Simulation summary

compound, space group, system, method, remark, result
As2S2Sc2Zr, Pmmm, "nitrogen atom occupying a sulfur lattice site (N_S) (next to 2 Sc and 2 Zr), 1/8 substitution", GGA-PBEsol, -, substitution energy E_sub 1.87 eV
C, R-3m, "isolated sheet, 3 monolayers", DFT-LDA, doubtful: the cell's symmetry or starting geometry may have kept it from a lower structure, cleaving energy 0.12 J m-2
ordered Mg0.5Zn0.5F2, Cmmm, "neutral antisite magnesium on the zinc sublattice (Mg_Zn), 24-atom supercell", GGA-PBEsol, -, calculated maximum gap around the Fermi energy 5.242 eV; calculated ε(lowest unoccupied) − ε(highest occupied) 5.242 eV
Co2Ni, P-3m1, -, MEAM (force field), -, G_VRH 88.52 GPa; Young's modulus (Voigt–Reuss–Hill average) 232.5 GPa; c11 338.8 GPa; c12 148.0 GPa; c13 139.3 GPa; c33 336.0 GPa
ScGaAl2O6, Cm, "neutral Al vacancy (site 1 of 2), 30-atom cell, from the pure elements", MACE-MPA-0+D3(BJ) (machine-learned potential), -, formation energy E_f 12.90 eV
MoS3SeW, P3m1, "neutral antisite tungsten on the molybdenum sublattice (W_Mo), 24-atom supercell", rev-vdW-DF2, -, average outward displacement of the defect's nearest neighbors 0.002 Å; maximum host-atom displacement Δr_max 0.005 Å
C2NbV, R-3m, -, r²SCAN, -, D(E) averaged from about 0.4 eV below to about 0.4 eV above E_F 0.422 states/eV per atom
MoSi2-type Au2Al, I4/mmm, "(001) surface, 13.1 Å film", PW91, -, D(E) averaged from about 0.2 eV below to about 0.2 eV above E_F 0.254 states/eV per atom
MoSeTe, R3m, "isolated sheet, 2 monolayers", HSE06@PBE, -, calculated band gap E_g 1.20 eV
1T-PtSe2, P-3m1, "neutral antisite selenium on the platinum sublattice (Se_Pt), 27-atom supercell", optB88-vdW, doubtful, D(E) averaged from about 0.4 eV below to about 0.4 eV above E_F 0.318 states/eV per atom
Pb2PdSn2, P2/c, -, PET-MAD-S 1.6 (machine-learned potential), -, formation energy -0.15 eV/atom
orthorhombic perovskite O3SnSr (001) surface, Pnma, 11.6 Å thick film, GGA-PBE, -, nearest-neighbor distance averaged over all atoms 2.139 Å; slab thickness between the outermost nuclei 10.69 Å; minimum atomic pair distance r_min 1.963 Å
GeHfN8Si4, Pm, -, GGA-PBE, doubtful: it includes the strain energy of another functional's geometry, formation energy -0.98 eV/atom
HfNTi (100) surface, Pmn21, 6.2 Å thick film, AM05, -, calculated band gap E_g 0.00 eV
AsBrCaMg, Pmm2, "neutral arsenic vacancy (V_As), 32-atom supercell", HSE, -, calculated ε(lowest unoccupied) − ε(highest occupied) 0.773 eV; total spin moment per cell 1 μB; largest local spin magnetic moment μ_spin 0.056 μB
Ga2SeS, P3m1, "sheet, 3 layers", PBE+D3(BJ), -, hole conductivity effective mass (directional harmonic mean) 2.990 m_e
Ga2S2Te, I41md, -, GGA-PBEsol, -, a-axis length 7.081 Å; lattice constant c 10.16 Å
CuPt-ordered Ga2PAs, R3m, "(11-20) surface, 4.0 Å film", GGA-PBE, -, E_vac − E_VBM 5.40 eV
AsGa6P3Sb2 (100) surface, C2, 12.3 Å thick film, GGA-PBE, -, conduction band minimum below the vacuum level 4.03 eV
BGaP2 (11-20) surface, R3m, 5.2 Å thick film, MACE-MPA-0 (machine-learned potential), -, surface energy σ 0.51 J m-2
Ga3H2P3, R3m, -, DFT-LDA, -, electron effective mass m* 0.20 m_e
tetragonal GeO2 (110) surface, -, 6.3 Å thick film, r2SCAN+D3(BJ)-ATM, -, surface energy σ 1.11 J m-2
Nb3S5Se, Cm, -, PBE+D3(BJ), doubtful, D(E) averaged from about 0.4 eV below to about 0.4 eV above E_F 0.686 states/eV per atom
CN3Zr4, R-3m, "oxygen atom occupying a nitrogen lattice site (O_N) (site 2 of 2), 8.33% O doping", GGA-PBE, "doubtful: the k-mesh, or the interpolation on it, may be too coarse", D(E) averaged from about 0.4 eV below to about 0.4 eV above E_F 0.282 states/eV per atom